Within r2SCAN+U, Zn3Mn3(AsO4)4 (P2_1/c, no. 14) is found to have an electrons per atom (filled shells, Zn 3d) of 9.9, a band centre from the valence band top (filled shells, Zn 3d) of -5.13 eV, an electrons per atom (filled shells, Mn 3d) of 5.2, a band centre from the valence band top (filled shells, Mn 3d) of -2.51 eV, an electrons per atom (filled shells, As 4s) of 0.5 and a band centre from the valence band top (filled shells, As 4s) of -9.77 eV.
Sr3Zn4Al4 (I-43m, no. 217) was studied in r2SCAN, where its electrons per atom (filled shells, Zn 3d) equals 9.9, its band centre from the Fermi level (filled shells, Zn 3d) equals -7.55 eV, its electrons per atom (filled shells, Al 3p) equals 3.1 and its band centre from the Fermi level (filled shells, Al 3p) equals -2.59 eV.
Within r2SCAN, Zr4TaZn3 (P4/mmm, no. 123) is found to have an electrons per atom (filled shells, Zr 4d) of 3.4, a band centre from the Fermi level (filled shells, Zr 4d) of -1.61 eV, an electrons per atom (filled shells, Ta 5d) of 4.0, a band centre from the Fermi level (filled shells, Ta 5d) of -1.46 eV, an electrons per atom (filled shells, Zn 3d) of 9.9 and a band centre from the Fermi level (filled shells, Zn 3d) of -7.20 eV.
GdCoC2 (Amm2, no. 38) was studied in r2SCAN, where its electrons per atom (filled shells, Gd 5d) equals 2.0, its band centre from the Fermi level (filled shells, Gd 5d) equals -3.82 eV, its electrons per atom (filled shells, Gd 4f) equals 7.1, its band centre from the Fermi level (filled shells, Gd 4f) equals -4.85 eV, its electrons per atom (filled shells, Co 3d) equals 7.8 and its band centre from the Fermi level (filled shells, Co 3d) equals -1.80 eV.
RbAuPaTe3 (Cmcm, no. 63) was studied in r2SCAN+rVV10, where its electrons per atom (filled shells, Rb 4p) equals 6.0, its band centre from the valence band top (filled shells, Rb 4p) equals -11.86 eV, its electrons per atom (filled shells, Au 5d) equals 9.7, its band centre from the valence band top (filled shells, Au 5d) equals -4.48 eV, its electrons per atom (filled shells, Pa 6d) equals 2.6 and its electrons per atom (filled shells, Pa 5f) equals 1.9.
La2B3C2 (P2/m, no. 10) was studied in r2SCAN, where its electrons per atom (filled shells, C 2p) equals 3.4 and its band centre from the Fermi level (filled shells, C 2p) equals -4.80 eV.
Within r2SCAN+rVV10, CsRbIn2I8 (R-3) is found to have an electrons per atom (filled shells, In 5p) of 1.6, an electrons per atom (filled shells, I 5p) of 5.3 and a band centre from the valence band top (filled shells, I 5p) of -1.06 eV.
Sc5NbGa6 (C2/m, no. 12) was studied in r2SCAN, where its electrons per atom (filled shells, Sc 3d) equals 1.9, its band centre from the Fermi level (filled shells, Sc 3d) equals -1.81 eV, its electrons per atom (filled shells, Nb 4d) equals 4.4, its band centre from the Fermi level (filled shells, Nb 4d) equals -1.80 eV, its electrons per atom (filled shells, Ga 4s) equals 1.1 and its band centre from the Fermi level (filled shells, Ga 4s) equals -6.68 eV.
Sc3Mg3Co (Fd-3m, no. 227) was studied in r2SCAN, where its electrons per atom (filled shells, Sc 3d) equals 1.9, its band centre from the Fermi level (filled shells, Sc 3d) equals -1.39 eV, its electrons per atom (filled shells, Co 3d) equals 8.0 and its band centre from the Fermi level (filled shells, Co 3d) equals -1.89 eV.
LaY3Bi4 (Cmmm, no. 65) was studied in r2SCAN+rVV10, where its electrons per atom (filled shells, La 5d) equals 2.0, its electrons per atom (filled shells, La 4f) equals 0.2, its band centre from the Fermi level (filled shells, La 4f) equals -1.41 eV, its electrons per atom (filled shells, Y 4d) equals 1.9, its electrons per atom (filled shells, Bi 6s) equals 1.6 and its band centre from the Fermi level (filled shells, Bi 6s) equals -10.67 eV.
Within r2SCAN, PrCoGa (Pnma) is found to have an electrons per atom (filled shells, Pr 5d) of 2.5, a band centre from the Fermi level (filled shells, Pr 5d) of -2.00 eV, an electrons per atom (filled shells, Co 3d) of 7.7, a band centre from the Fermi level (filled shells, Co 3d) of -2.15 eV, an electrons per atom (filled shells, Ga 4s) of 1.2 and a band centre from the Fermi level (filled shells, Ga 4s) of -6.50 eV.
Sr3Mg2P4 (C2/m, no. 12) was studied in r2SCAN, where its electrons per atom (filled shells, P 3p) equals 4.7 and its band centre from the valence band top (filled shells, P 3p) equals -2.49 eV.
Sr2Mg3Ir2 (C2/m) was studied in r2SCAN, where its electrons per atom (filled shells, Ir 5d) equals 8.8 and its band centre from the Fermi level (filled shells, Ir 5d) equals -1.88 eV.
CuAg3 (C2/m) was studied in r2SCAN, where its electrons per atom (filled shells, Cu 3d) equals 9.8, its band centre from the Fermi level (filled shells, Cu 3d) equals -2.59 eV, its electrons per atom (filled shells, Ag 4d) equals 9.9 and its band centre from the Fermi level (filled shells, Ag 4d) equals -4.86 eV.
Within r2SCAN, LaPt4In6 (I-42m) is found to have an electrons per atom (filled shells, La 5d) of 2.0, a band centre from the Fermi level (filled shells, La 5d) of -2.76 eV, an electrons per atom (filled shells, La 4f) of 0.2, a band centre from the Fermi level (filled shells, La 4f) of -1.83 eV, an electrons per atom (filled shells, Pt 5d) of 9.0 and a band centre from the Fermi level (filled shells, Pt 5d) of -3.55 eV.
Within r2SCAN, Pb2As2O5 (P21/c) is found to have an electrons per atom (filled shells, Pb 6s) of 1.8, a band centre from the valence band top (filled shells, Pb 6s) of -5.74 eV, an electrons per atom (filled shells, Pb 6p) of 1.0, a band centre from the valence band top (filled shells, Pb 6p) of -3.07 eV, an electrons per atom (filled shells, As 4s) of 1.3 and a band centre from the valence band top (filled shells, As 4s) of -7.30 eV.